Computed values

formula  space group  system  functional  remark  result  expt.
magnesium gold titanium germanide (MgAu2TiGe2)  R3m  antimony dopant on a germanium site (Sb_Ge) (10-fold site), 1 out of 8  mBJ  doubtful  net spin moment of the cell 0.134 μB; largest spin moment on one atom 0.046 μB  -
W2MoGeSi5  Cm  -  DFT (PBEsol)  -  density of states within about 0.2 eV of the Fermi level 0.095 states/eV per atom  -
Al4In7GaN12  P3m1  neutral Al vacancy (site 1 of 2), 24-atom cell, from the pure elements  MACE-MPA-0+D3(BJ) (machine-learned potential)  -  defect formation energy 8.5 eV  -
cesium osmium oxide (CsOs2O6)  I41/amd  nitrogen dopant on an oxygen site (N_O), 1 out of 24  PBE+rVV10L  -  density of states within about 0.4 eV of the Fermi level 0.541 states/eV per atom  -
NaFeAs  P4/nmm  (100) surface, 9.8 Å film  MACE-MPA-0 (machine-learned potential)  -  surface energy 0.7 J/m²  -
Ba2NaAgCu2O4  P-1  -  MACE-MPA-0 (machine-learned potential)  -  elastic Debye temperature 200.4 K  -
Co3Ni intermetallic  P4/mmm  (1 1 0) slab, thickness t = 6.9 Å  vdW-DF-cx  -  work function 4.4 eV  -
copper cadmium tin oxide (Cu2CdSnO4)  P312  neutral oxygen monovacancy (V_O) (3-fold site), 24-atom host supercell  DFT (PBE)  doubtful: the average over energy may be far from the value at the Fermi level itself, and can even change the other way  density of states within about 0.4 eV of the Fermi level 0.176 states/eV per atom  -
Zr2CN  R-3m  (11-20) slab, thickness t = 9.8 Å  DFT (r2SCAN)  -  density of states within about 0.2 eV of the Fermi level 0.374 states/eV per atom  -
ordered InP0.4As0.2Sb0.4  R3m  (11-20) slab, thickness t = 8.7 Å  DFT (PBEsol)  -  ionization potential 4.9 eV  -
ordered GaTe0.5Se0.5  P-3m1  two-dimensional crystal, 2-layer slab  PBE+D3(BJ)  doubtful  hole mass (harmonic mean over directions) 1.551 m_e  -
GeSb2Se4  R3m  neutral selenium monovacancy (V_Se) (site 1 of 4), 28-atom host supercell, chemical potentials taken from the elemental phases  rVV10  -  defect formation energy 2.0 eV  -
Mn3AlC  Pm-3m  -  DFT (PBEsol)  -  density of states within about 0.4 eV of the Fermi level 0.851 states/eV per atom; spin polarisation near the Fermi level -26.52 %; largest spin moment on one atom 1.131 μB  ordered moment 1.25 μB (perovskite type, for Mn)
YInSSe2  -  calcium dopant on an yttrium site (Ca_Y) in a sheet, 25% Ca-doped  HSEsol  doubtful: a missing or small moment may come from starting with too little spin, or none  net spin moment of the cell 0.000 μB; largest spin moment on one atom 0.000 μB  -
Ba2SrCaTi4O12  I4/mmm  -  MACE-MPA-0 (machine-learned potential)  -  volume 13 Å³ per atom  -
scandium vanadium tantalum oxide (ScVTa2O8)  Imm2  -  MACE-MPA-0 (machine-learned potential)  -  bulk modulus 200 GPa  -
NbWS2TeSe  -  two-dimensional crystal  DFT (PBE)  doubtful: it includes the strain energy of another functional's geometry  energy of mixing from NbWS2Se2 and NbWS2Te2 as such sheets -2.590 meV/atom  -
Al3As2Sb  P3m1  (11-20) slab, thickness t = 6.2 Å  DFT (PBE)  doubtful: it includes the strain energy of another functional's geometry  surface energy 0.6 J/m²  -
Si5C3Ge2  C2  (1 0 0) slab, thickness t = 3.8 Å  RPBE  doubtful: it includes the strain energy of another functional's geometry  surface energy 1.3 J/m²  -
NaLiCr2F8  Immm  -  DFT (PBEsol)  -  energy of formation -2.7 eV per atom  -
ordered In0.5Al0.5N  P3m1  neutral nitrogen monovacancy (V_N) (next to 1 Al and 3 In), 36-atom host supercell, chemical potentials taken from the elemental phases  DFT (PBEsol)  doubtful: it includes the strain energy of another functional's geometry  defect formation energy 1.9 eV  -
copper chromium bromide (CuCrBr4)  P2/m  -  rVV10  -  calculated band gap 0.0 eV  -
hydrophilite (calcium chloride)  -  (0 1 0) slab, thickness t = 13.0 Å  PET-OMat-S (machine-learned potential)  -  surface energy 0.2 J/m²  -
NbWAl6 intermetallic  Cmmm  neutral aluminum monovacancy (V_Al) (site 2 of 3), 32-atom host supercell, chemical potentials taken from the elemental phases  DFT (PBEsol)  -  defect formation energy 1.1 eV  -